Calculated properties

(0001) face of ruthenium with 25% of its hcp hollows filled by oxygen in a 2×2 superstructure, surface Ru atom (bonded to 9 Ru, and to F of the adsorbate; 1.2 Å below the adsorbate-free surface's top heavy atom) beside intact adsorbed TaF5, adsorbed at a surface density of 0.99 × 10¹⁴ per cm²; PBEsol ΔSCF on r²SCAN+rVV10 geometries (remark: its lab check passed, but had no case like this); Ru 3d5/2 BE (vs. E_F, one-point calibration to experiment) 279.74 eV; ruthenium 3d5/2 core-electron binding energy shift (ΔCEBE) from the same level in the substrate -0.25 eV
bare, unpassivated (110) RuAl, surface Ru atom (bonded to 6 Al and 4 Ru, and to S of the adsorbate; 0.1 Å above the adsorbate-free surface's top heavy atom) beside reacted MeSH (split into CH3S (on Ru) and H (on Ru)), adsorbed at a surface density of 1.00 × 10¹⁴ per cm²; PBEsol ΔSCF on r²SCAN+rVV10 geometries (remark: its lab check passed, but had no case like this; its calibration, in a metal, may not carry over; other products may be lower); Ru 3d5/2 BE (vs. E_F, one-point calibration to experiment) 278.98 eV